Crystal  Symmetry  System  Method  Remark  Calculated energy band gap [eV]
trigonal CrNaSe<sub>2</sub>  P-3m1  -  optPBE-vdW  -  0.77
rhombohedral SnCaC<sub>2</sub>O<sub>6</sub>  R-3  +1.5% biaxial strain in the (0001) plane  GW (G0W0 from HSE06)  -  6.09
rhombohedral Al<sub>6</sub>Si<sub>5</sub>  R-3c  at 15 GPa  DFT-PBEsol  -  0.22
tetragonal ScFe<sub>2</sub>O  I4<sub>1</sub>/amd  on the lattice of Fe2InO  PBEsol+DMFT  -  0.00
orthorhombic Sc<sub>4</sub>P<sub>3</sub>S  Cmmm  +1.6% biaxial strain in the (100) plane  DFT-HSE06  -  0.00
tetragonal CuNpPO  P4/nmm  +2.4% uniaxial strain along [001]  PBEsol+SOC  -  0.00
trigonal Sc<sub>2</sub>LiNaS<sub>4</sub>  P3m1  -  DFT-HSE06  -  2.52
monoclinic AuRb<sub>2</sub>Cs<sub>2</sub>Br<sub>2</sub>Cl  P2/m  -  DD-RSH-CAM  -  5.09
SnSb3  R-3m  -  HSEsol  -  0.00
Pb4Hg3S6Se  R3m  -  TASK  -  1.10
tetragonal AlCrLa<sub>2</sub>O<sub>6</sub>  P4/mmm  -  DFT (LDA)  not the ground state  0.51
tetragonal Ag<sub>2</sub>SrS<sub>2</sub>  I4<sub>1</sub>/amd  -0.75% uniaxial strain along [100]  DFT-HSE06  -  3.08